Calculated properties

PBE0-D3(BJ)/SMD//B3LYP-D4 run on cleavage of the Ga–N bond by aqueous OH⁻ in the Ga(OH)₂(H₂O)-NH₂ cluster model of GaN, 3 additional explicit water molecules, 1 M etchant, hydrolysis (remark: this method missed its lab check; the metal has fewer neighbors than in many solids, so may react far more easily than its film; the metal may hold too few waters; ωB97M-V's barriers on metals are below measured ones) finished: Gibbs energy barrier at 25 °C (largest rise from the reactants or any minimum reached first) = 5.8 kJ/mol, log10 of the Eyring rate per bond in s⁻¹ (25 °C, 1 mol/L of etchant) = 11.8
ωB97M-V/C-PCM//B3LYP-D4 run on the aqueous cleavage of the Si-O bond of Si(OSiH3)(OH)2-OSiH3 (a cluster model of SiO2) by HF2⁻ with NH4⁺, 3 further explicit waters, etchant at 1 mol/L, its parts already together, associative path (remark: this method missed its lab check) finished: Gibbs energy barrier at 25 °C (largest rise from the reactants or any minimum reached first) = 54.8 kJ/mol, log10 of the Eyring rate per bond in s⁻¹ (25 °C, 1 mol/L of preassociated etchant) = 3.2
DLPNO-CCSD(T)/CBS//B3LYP-D4 plus ωB97M-V/SMD solvation run on the aqueous cleavage of the Si-O bond of Si(OH)3-OSiH3 (a cluster model of SiO2) by NH3, 3 further explicit waters, etchant at 1 mol/L, associative path (remark: this method missed its lab check) finished: Gibbs energy barrier at 25 °C (largest rise from the reactants or any minimum reached first) = 124.9 kJ/mol, log10 of the Eyring rate per bond in s⁻¹ (25 °C, 1 mol/L of etchant) = -9.1
r²SCAN-D4/SMD//B3LYP-D4 run on Si–O bond cleavage in Si(OH)₃-OAl(OH)₂(H₂O) (aluminum silicate cluster model) by HF in aqueous solution, 3 additional explicit water molecules, 1 M etchant, associative pathway, not the lowest path found (remark: this method missed its lab check; the metal has fewer neighbors than in many solids, so may react far more easily than its film; the metal may hold too few waters; forms with a further bridge, which can be much lower, were left out) finished: Gibbs energy barrier at 25 °C (largest rise from the reactants or any minimum reached first) = 63.7 kJ/mol
r²SCAN-D4/SMD//B3LYP-D4 run on the aqueous cleavage of the Si-O bond of Si(OSiH3)F2-OSiH3 (a cluster model of SiO2) by HCl, 3 further explicit waters, etchant at 1 mol/L, its parts already together, associative path (remark: this method missed its lab check) finished: Gibbs energy barrier at 25 °C (largest rise from the reactants or any minimum reached first) = 99.6 kJ/mol, log10 of the Eyring rate per bond in s⁻¹ (25 °C, 1 mol/L of preassociated etchant) = -4.7
r²SCAN-D4/SMD//B3LYP-D4 run on Zr(OH)₃-NHZr(OH)₃ + HF/H₃O⁺ reaction (aq, Zr–N cleavage, cluster model of oxidized Zr nitride surface), microsolvated by 3 additional H2O, c(preassociated etchant) = 1 mol/L, entering ligand first adds to the metal center (remark: this method missed its lab check; rough, as its top isn't a saddle; the metal has fewer neighbors than in many solids, so may react far more easily than its film; the metal may hold too few waters; ωB97M-V's barriers on metals are below measured ones; forms with a further bridge, which can be much lower, were left out) finished: Gibbs energy barrier at 25 °C (largest rise from the reactants or any minimum reached first) = 53.2 kJ/mol, log10 of the Eyring rate per bond in s⁻¹ (25 °C, 1 mol/L of preassociated etchant) = 3.5
ωB97M-V/C-PCM//B3LYP-D4 run on oxidation of the Ge–Si bond in the SiGe cluster model Ge(SiH₃)F₂-SiH₃ by H₂O₂ in aqueous solution, extra explicit H2O: 3, etchant: 1 mol/L, reaction type: multistep oxidation (remark: this method missed its lab check; ωB97M-V's barriers for Ge and SiGe are far above those from measured etch rates) finished: Gibbs energy barrier at 25 °C (largest rise from the reactants or any minimum reached first) = 80.1 kJ/mol, log10 of the Eyring rate per bond in s⁻¹ (25 °C, 1 mol/L of etchant) = -1.2
PBE0-D3(BJ)/SMD//B3LYP-D4 run on aqueous cleavage of the Si-N bond of Si(NH2)3-NHSiH3 (a cluster model of silicon nitride) by HO2⁻ (keeping its O-O bond), microsolvated by 3 extra waters, 1 mol/L etchant, associative route (remark: this method missed its lab check; ωB97M-V's Si-N barriers are far below those from measured etch rates) finished: Gibbs energy barrier at 25 °C (largest rise from the reactants or any minimum reached first) = 55.6 kJ/mol, log10 of the Eyring rate per bond in s⁻¹ (25 °C, 1 mol/L of etchant) = 3.1
r²SCAN-D4/SMD//B3LYP-D4 run on the aqueous cleavage of the Si-C bond of Si(OH)3-CH2CH2SiH3 (a cluster model of SiC or SiCO) by F⁻, 3 further explicit waters, etchant at 1 mol/L, associative path (remark: this method missed its lab check) finished: Gibbs energy barrier at 25 °C (largest rise from the reactants or any minimum reached first) = 148.5 kJ/mol, log10 of the Eyring rate per bond in s⁻¹ (25 °C, 1 mol/L of etchant) = -13.2
ωB97M-V/C-PCM//B3LYP-D4 run on neutral Sc–O bond hydrolysis in Sc(OH)F(H₂O)–OSc(OH)₂(H₂O) (Sc₂O₃ cluster model) in water, hydrolytic cleavage in neat water with 3 additional explicit waters (remark: this method missed its lab check; the metal has fewer neighbors than in many solids, so may react far more easily than its film; the metal may hold too few waters; ωB97M-V's barriers on metals are below measured ones; forms with a further bridge, which can be much lower, were left out) finished: Gibbs energy barrier at 25 °C (largest rise from the reactants or any minimum reached first) = 54.9 kJ/mol, log10 of the Eyring rate per bond in s⁻¹ (25 °C, in pure water) = 3.2
PBE0-D3(BJ)/SMD//B3LYP-D4 run on attack of aqueous HF on SiH(GeH₃)F–H (molecular model of SiGe) with Si–H bond rupture, microsolvated by 3 extra waters, 1 mol/L etchant, associative route (remark: this method missed its lab check) finished: Gibbs energy barrier at 25 °C (largest rise from the reactants or any minimum reached first) = 57.2 kJ/mol, log10 of the Eyring rate per bond in s⁻¹ (25 °C, 1 mol/L of etchant) = 2.8
ωB97M-V/SMD//B3LYP-D4 run on aqueous Si-O scission with HF as the etching species (Si(OSiH₃)(OH)₂-OH cluster for SiO₂), microsolvated by 3 extra waters, 1 mol/L etchant, associative route (remark: this method missed its lab check) finished: Gibbs energy barrier at 25 °C (largest rise from the reactants or any minimum reached first) = 54.9 kJ/mol, log10 of the Eyring rate per bond in s⁻¹ (25 °C, 1 mol/L of etchant) = 3.2, log10 of the second-order Eyring rate constant per bond in L mol⁻¹ s⁻¹ (25 °C, dilute limit) = 3.2
DLPNO-CCSD(T)/CBS//B3LYP-D4 plus ωB97M-V/SMD solvation run on the aqueous cleavage of the Ge-O bond of Ge(OH)3-OSiH3 (a cluster model of SiGe's oxide) by water, 3 further explicit waters, in pure water, an alternative to the lowest path found, associative path (remark: this method missed its lab check) finished: Gibbs energy barrier at 25 °C (largest rise from the reactants or any minimum reached first) = 72.1 kJ/mol
ωB97M-V/C-PCM//B3LYP-D4 run on aqueous cleavage of the Si-Cl bond of Si(OSiH3)3-Cl (a cluster model of SiO2 with leftover Cl) by acid hydrolysis with H3O⁺, microsolvated by 3 extra waters, 1 mol/L etchant, associative route (remark: this method missed its lab check; probably too high, as the hydronium must stay beside the bond) finished: Gibbs energy barrier at 25 °C (largest rise from the reactants or any minimum reached first) = 90.3 kJ/mol, log10 of the Eyring rate per bond in s⁻¹ (25 °C, 1 mol/L of etchant) = -3.0
r²SCAN-D4/SMD//B3LYP-D4 run on scission of the Si-N bond of Si(NH₂)₂F-NHSiH₃ (a Si3N4 model cluster) by OH⁻ in aqueous solution, microsolvated by 2 extra waters, 1 mol/L etchant, associative route (remark: this method missed its lab check; ωB97M-V's Si-N barriers are far below those from measured etch rates) finished: Gibbs energy barrier at 25 °C (largest rise from the reactants or any minimum reached first) = 46.5 kJ/mol, log10 of the Eyring rate per bond in s⁻¹ (25 °C, 1 mol/L of etchant) = 4.6
ωB97M-V/C-PCM//B3LYP-D4 run on aqueous cleavage of the Zn-O bond of Zn(OH)(H2O)2-OGa(OH)2(H2O) (a cluster model of an oxide of In, Ga, Zn or Sn, such as IGZO or ITO) by H2O2 (keeping its O-O bond), 3 additional explicit water molecules, 1 M etchant, alternative to the lowest pathway found, incoming group binds to the metal first (remark: this method missed its lab check; the metal has fewer neighbors than in many solids, so may react far more easily than its film; the metal may hold too few waters; ωB97M-V's barriers on metals are below measured ones; forms with a further bridge, which can be much lower, were left out) finished: Gibbs energy barrier at 25 °C (largest rise from the reactants or any minimum reached first) = 25.4 kJ/mol
r²SCAN-D4/SMD//B3LYP-D4 run on aqueous cleavage of the Si-Cl bond of Si(OSiH3)2(OH)-Cl (a cluster model of SiO2 with leftover Cl) by HF, microsolvated by 3 extra waters, 1 mol/L etchant, associative route (remark: this method missed its lab check) finished: Gibbs energy barrier at 25 °C (largest rise from the reactants or any minimum reached first) = 40.5 kJ/mol, log10 of the Eyring rate per bond in s⁻¹ (25 °C, 1 mol/L of etchant) = 5.7
r²SCAN-D4/SMD//B3LYP-D4 run on cleavage of the Si–O bond by aqueous H₂PO₄⁻ in the Si(OSiH₃)₂F-OSiH₃ cluster model of SiO₂, 3 additional explicit water molecules, 1 M etchant, associative pathway, not the lowest path found (remark: this method missed its lab check) finished: Gibbs energy barrier at 25 °C (largest rise from the reactants or any minimum reached first) = 47.1 kJ/mol
r²SCAN-D4/SMD//B3LYP-D4 run on Si–Ge bond cleavage by aqueous HF₂⁻ in Si(OSiH₃)₃-GeH₃ (a cluster model of SiGe beneath its native oxide), microsolvated by 3 extra waters, 1 mol/L etchant, associative route (remark: this method missed its lab check; B3LYP-D4 and ωB97M-V disagree, so the saddle may be misplaced; ωB97M-V's barriers for Ge and SiGe are far above those from measured etch rates) finished: Gibbs energy barrier at 25 °C (largest rise from the reactants or any minimum reached first) = 55.5 kJ/mol, log10 of the Eyring rate per bond in s⁻¹ (25 °C, 1 mol/L of etchant) = 3.1
r²SCAN-D4/SMD//B3LYP-D4 run on aqueous cleavage of the Si-O bond of Si(CH3)(OH)2-OSiH3 (a cluster model of a low-k organosilicate) by NH2OH (by its O), microsolvated by 3 extra waters, 1 mol/L etchant, associative route (remark: this method missed its lab check) finished: Gibbs energy barrier at 25 °C (largest rise from the reactants or any minimum reached first) = 86.1 kJ/mol, log10 of the Eyring rate per bond in s⁻¹ (25 °C, 1 mol/L of etchant) = -2.3
LC-ωPBE-D3(BJ)/SMD//B3LYP-D4 run on Si-H oxidation step for SiGe in aqueous PAA (peracetic acid) modeled with the Si(GeH₃)F₂-H cluster, extra explicit H2O: 3, etchant: 1 mol/L, reaction type: multistep oxidation (remark: this method missed its lab check) finished: Gibbs energy barrier at 25 °C (largest rise from the reactants or any minimum reached first) = 89.5 kJ/mol, log10 of the Eyring rate per bond in s⁻¹ (25 °C, 1 mol/L of etchant) = -2.9
r²SCAN-D4/SMD//B3LYP-D4 run on Hf–O scission reaction between HCl and a water-solvated hafnium silicate cluster (HfF₃-OSi(OH)₃), 3 extra explicit H2O, [etchant] = 1 M (pre-associated), not the lowest path found, metal first coordinates the incoming group (remark: this method missed its lab check; the metal has fewer neighbors than in many solids, so may react far more easily than its film; the metal may hold too few waters; ωB97M-V's barriers on metals are below measured ones; forms with a further bridge, which can be much lower, were left out) finished: Gibbs energy barrier at 25 °C (largest rise from the reactants or any minimum reached first) = 37.0 kJ/mol
PBE0-D3(BJ)/SMD//B3LYP-D4 run on aqueous cleavage of the Si-C bond of Si(OH)3-CH2OH (a cluster model of a low-k film, as made or after a plasma) by water, microsolvated by 3 additional waters, in pure water, associative channel, not the lowest located (remark: this method missed its lab check) finished: Gibbs energy barrier at 25 °C (largest rise from the reactants or any minimum reached first) = 170.3 kJ/mol
LC-ωPBE-D3(BJ)/SMD//B3LYP-D4 run on aqueous Ge–Ge hydrolysis of the germanium model cluster GeH₂F–GeH₃, 3 additional explicit water molecules, pure water, associative mechanism (remark: this method missed its lab check; ωB97M-V's barriers for Ge and SiGe are far above those from measured etch rates) finished: Gibbs energy barrier at 25 °C (largest rise from the reactants or any minimum reached first) = 161.9 kJ/mol, log10 of the Eyring rate per bond in s⁻¹ (25 °C, in pure water) = -15.6
LC-ωPBE-D3(BJ)/SMD//B3LYP-D4 run on Ti–O scission reaction between HCl and a water-solvated titanium silicate cluster (Ti(OH)₃-OSi(OH)₃), microsolvated by 3 additional H2O, c(preassociated etchant) = 1 mol/L, entering ligand first adds to the metal center (remark: this method missed its lab check; the metal has fewer neighbors than in many solids, so may react far more easily than its film; the metal may hold too few waters; ωB97M-V's barriers on metals are below measured ones; forms with a further bridge, which can be much lower, were left out) finished: Gibbs energy barrier at 25 °C (largest rise from the reactants or any minimum reached first) = 44.1 kJ/mol, log10 of the Eyring rate per bond in s⁻¹ (25 °C, 1 mol/L of preassociated etchant) = 5.1
ωB97M-V/C-PCM//B3LYP-D4 run on the aqueous cleavage of the Si-As bond of Si(OH)3-AsH2 (a cluster model of arsenic-doped silicon) by water, 3 further explicit waters, in pure water, associative path (remark: this method missed its lab check) finished: Gibbs energy barrier at 25 °C (largest rise from the reactants or any minimum reached first) = 72.8 kJ/mol, log10 of the Eyring rate per bond in s⁻¹ (25 °C, in pure water) = 0.0
PBE0-D3(BJ)/SMD//B3LYP-D4 run on aqueous cleavage of the Ge-S bond of Ge(OH)3-SGeH3 (a cluster model of sulfur-passivated germanium) by H2O2 (keeping its O-O bond), microsolvated by 3 extra waters, 1 mol/L etchant, associative route (remark: this method missed its lab check) finished: Gibbs energy barrier at 25 °C (largest rise from the reactants or any minimum reached first) = 97.5 kJ/mol, log10 of the Eyring rate per bond in s⁻¹ (25 °C, 1 mol/L of etchant) = -4.3
ωB97M-V/C-PCM//B3LYP-D4 run on Al-N cleavage by H₃PO₄(aq) in a model of AlN in alkali (cluster: [Al(OH)₃-NH₂]⁻), 3 additional explicit water molecules, 1 M etchant, pathway in which the metal first binds the incoming group (remark: this method missed its lab check; the metal has fewer neighbors than in many solids, so may react far more easily than its film; the metal may hold too few waters; ωB97M-V's barriers on metals are below measured ones) finished: Gibbs energy barrier at 25 °C (largest rise from the reactants or any minimum reached first) = 11.3 kJ/mol, log10 of the Eyring rate per bond in s⁻¹ (25 °C, 1 mol/L of etchant) = 10.8
PBE0-D3(BJ)/SMD//B3LYP-D4 run on Si–Si bond rupture in aqueous medium with HF as the etching species (silicon represented by the cluster SiH₂(SiH₃)–SiH₃), 3 more waters included explicitly, 1 mol dm⁻³ etchant, proceeds directly with no adduct (remark: this method missed its lab check) finished: Gibbs energy barrier at 25 °C (largest rise from the reactants or any minimum reached first) = 108.6 kJ/mol, log10 of the Eyring rate per bond in s⁻¹ (25 °C, 1 mol/L of etchant) = -6.2
ωB97M-V/C-PCM//B3LYP-D4 run on Si–Si bond cleavage by water in the Si cluster model Si(SiH₃)F₂-SiH₃ in the aqueous phase, 3 additional explicit water molecules, pure water, associative mechanism (remark: this method missed its lab check) finished: Gibbs energy barrier at 25 °C (largest rise from the reactants or any minimum reached first) = 94.1 kJ/mol, log10 of the Eyring rate per bond in s⁻¹ (25 °C, in pure water) = -3.7
r²SCAN-D4/SMD//B3LYP-D4 run on aqueous Hf-O scission with H₂SO₄ as the etching species (Hf(OH)₃-OHf(OH)₃ cluster for HfO₂), microsolvated by 3 additional H2O, c(preassociated etchant) = 1 mol/L, entering ligand first adds to the metal center (remark: this method missed its lab check; the metal has fewer neighbors than in many solids, so may react far more easily than its film; the metal may hold too few waters; ωB97M-V's barriers on metals are below measured ones; forms with a further bridge, which can be much lower, were left out) finished: Gibbs energy barrier at 25 °C (largest rise from the reactants or any minimum reached first) = 52.3 kJ/mol, log10 of the Eyring rate per bond in s⁻¹ (25 °C, 1 mol/L of preassociated etchant) = 3.6
ωB97M-V/SMD//B3LYP-D4 run on the aqueous cleavage of the Zn-O bond of Zn(OH)(H2O)2-OGa(OH)2(H2O) (a cluster model of an oxide of In, Ga, Zn or Sn, such as IGZO or ITO) by OH⁻, 3 further explicit waters, etchant at 1 mol/L, hydrolysis (remark: this method missed its lab check; the metal has fewer neighbors than in many solids, so may react far more easily than its film; the metal may hold too few waters; ωB97M-V's barriers on metals are below measured ones; forms with a further bridge, which can be much lower, were left out) finished: Gibbs energy barrier at 25 °C (largest rise from the reactants or any minimum reached first) = 27.7 kJ/mol, log10 of the Eyring rate per bond in s⁻¹ (25 °C, 1 mol/L of etchant) = 7.9